First-principles data

formula  space group  functional  remark  E<sub>form</sub> [eV per atom]
PdGa<sub>6</sub>  No. 123  SevenNet-l3i5 (machine-learned potential)  doubtful: it relaxed to a cell whose proportions differ from the given one's by over 8%  -0.1
Cr<sub>6</sub>AlSi  No. 123  PBEsol  doubtful  -0.1
SrLaZn<sub>2</sub>Si<sub>2</sub>  No. 164  r²SCAN  -  -0.6
V2Pt2S6TeSe  P1  LDA  doubtful: it includes the strain energy of another functional's geometry  -0.7
Al3N2P  Cmc21  HSE06  -  -1.1
Ru<sub>2</sub>Co<sub>4</sub>Ag  No. 160  PBEsol  -  0.3
Zr<sub>2</sub>Fe<sub>2</sub>In  No. 127  PBEsol  -  -0.2
ScMnH<sub>5</sub>  No. 15  r²SCAN  doubtful  -0.1